- CaSc2Pt3 (P4/mmm): optB88-vdW D(E) averaged from about 0.2 eV below to about 0.2 eV above EF 0.551 states/eV per atom
- tetragonal CaIr2SiP (I4mm, no. 107), fixed CaCo2SiP cell: hybrid DFT (HSE06) D(E) averaged from about 0.2 eV below to about 0.2 eV above EF 0.225 states/eV per atom